DFT results

## orthorhombic CaIr2O5 [#62]
r²SCAN results
formation energy from the elements: -1.42 eV/atom

## tetragonal Ru2SiO6 [#136]
r²SCAN results
crystal density: 6.27 g cm⁻³
energy above the lowest-energy combination of other phases: 109 meV atom⁻¹
cohesive energy: 5.50 eV/atom

## tetragonal Ta2MoFe6 [#141]
r²SCAN results
crystal density: 10.97 g cm⁻³
energy above the lowest-energy combination of other phases: 47 meV atom⁻¹
cohesive energy: 5.53 eV/atom
density of states at the Fermi level: 0.77 per eV per atom

## K5SiP3 [P21/c]
LAK results
formation energy from the elements: -0.51 eV/atom

## triclinic NdAlBi2 [#2]
r2SCAN+rVV10 results
cell volume per atom: 28.1 Å³/atom

## monoclinic HfSi2N4 [#15]
r²SCAN results
crystal density: 6.12 g cm⁻³
energy above the lowest-energy combination of other phases: 87 meV atom⁻¹
cohesive energy: 6.37 eV/atom

## AlF [P-3]
r²SCAN results
crystal density: 3.03 g cm⁻³
energy above the lowest-energy combination of other phases: 188 meV atom⁻¹
cohesive energy: 4.63 eV/atom
density of states at the Fermi level: 0.22 per eV per atom

## hexagonal Zn2TiMoN4 [#186]
r²SCAN results
crystal density: 6.51 g cm⁻³

## tetragonal Mn4Ir3Al [#119], (112) face
r²SCAN results
vacuum work function: 4.35 eV

## monoclinic C2SO4F4 [#14], (11-1) face
r2SCAN+rVV10 results
γ_surf: 0.12 J m⁻²

## brownmillerite Sr2Co2O5 [#62]
r2SCAN+U results
shear modulus G: 54 GPa
elastic modulus (E): 141 GPa

## Cr2GaC [P63/mmc]
r²SCAN results
shear modulus G: 95 GPa
elastic modulus (E): 232 GPa

## Ca2ZrS4 [Cmmm], (201) surface
r2SCAN+rVV10 results
E_vac − E_VBM: 5.60 eV

## CuTiS2 [P2/m]
r2SCAN+rVV10 results
remark: the magnetic order is undecided
magnetic moment per atom: 0.03 μB per atom

## cubic Mn2WO4 [#227]
r2SCAN+U results
cell volume per atom: 12.2 Å³/atom

## trigonal Ni6Pd8In [#147]
r²SCAN results
remark: the magnetic order is undecided
maximum local moment m_max: 0.87 Bohr magnetons
saturation magnetization: 0.30 T
absolute spin polarisation at the Fermi level: 47 %
energy change from FM to the most stable non-FM ordering: 1 meV per magnetic atom